A complex of a substitutional Ti impurity at the Si site and a Si vacancy (Ti_Si–V_Si) in 4H-silicon carbide [P63mc, no. 186] (4H polytype, charge -3, spin 1/2, on the hexagonal site of Si and the quasi-cubic site of Si, about C1 symmetry, nucleus: Si with 4 C at 1.83 to 1.91 Å, 1.83 Å from the atom with the most spin, the lower in isotropic coupling's size of 2 such) was studied in HSE06 (remark: the isotropic part lacks core polarization), where its isotropic hyperfine constant a(²⁹Si) equals 30.9 MHz and its b(²⁹Si) (A∥ = a + 2b) equals 0.97 MHz. Within PBEsol on HSE06 geometries, a Si interstitial (Si_i) in diamond cubic silicon [Fd-3m, no. 227] (charge -1, spin 1/2, about C2v symmetry, nucleus: Si with 4 Si at 2.29 to 2.46 Å, part of the defect and with the most spin, mean of 2 alike) (remark: probably depends on the cell's size; sensitive to the k-mesh; the isotropic part lacks core polarization) is found to have an isotropic hyperfine constant a(²⁹Si) of -11.1 MHz and a b(²⁹Si) (A∥ = a + 2b) of -11.7 MHz. Within DD-PBE0 on HSE06 geometries, a vacancy of Si next to interstitial H in zinc-blende SiGe [F-43m] (an ordered alloy, charge -2, spin 1/2, about Cs symmetry, nucleus: Si with 4 Ge at 2.41 to 2.47 Å, 2.47 Å from the atom with the most spin, mean of 2 alike) (remark: the isotropic part lacks core polarization) is found to have an isotropic hyperfine constant a(²⁹Si) of -47.2 MHz and a b(²⁹Si) (A∥ = a + 2b) of -6.60 MHz. A substitutional Pt impurity at the Si site (Pt_Si) in beta-silicon nitride (charge -1, spin 1/2, about C1 symmetry, nucleus: Si with 4 N at 1.66 to 1.75 Å, 3.18 Å from the atom with the most spin, mean of 2 alike) was studied in PBEsol on HSE06 geometries (remark: the isotropic part lacks core polarization), where its isotropic hyperfine constant a(²⁹Si) equals 6.64 MHz and its b(²⁹Si) (A∥ = a + 2b) equals -1.19 MHz. Mg on Si's site next to N on O's site in α-quartz SiO2 [P3221] (charge +1, spin 1, about C1 symmetry, nucleus: Si with 4 O at 1.59 to 1.83 Å, 2.92 Å from the atom with the most spin) was studied in PBEsol on HSE06 geometries (remark: the isotropic part lacks core polarization), where its isotropic hyperfine constant a(²⁹Si) equals -19.6 MHz and its b(²⁹Si) (A∥ = a + 2b) equals -2.01 MHz. Within HSE06, a complex of antisite N on the O sublattice and an O vacancy (N_O–V_O) in sinoite (disilicon dinitride oxide) (charge +2, spin 1/2, about Cs symmetry, nucleus: Si with 1 O at 1.62 Å and 3 N at 1.72 to 1.73 Å, 3.22 Å from the atom with the most spin, mean of 2 alike) (remark: the isotropic part lacks core polarization) is found to have an isotropic hyperfine constant a(²⁹Si) of 1.58 MHz and a b(²⁹Si) (A∥ = a + 2b) of -0.37 MHz.